Computed values

KBaCeTaO6 (space group F-43m); r2SCAN; volume per atom 15 A^3/atom